Simulation summary

Q: What does r2SCAN+rVV10 give for MnRb2S2Se (space group No. 12)?
A: The electron mass (along b) is 1.5 m_e and the electron mass (at 10° from c) is 13 m_e.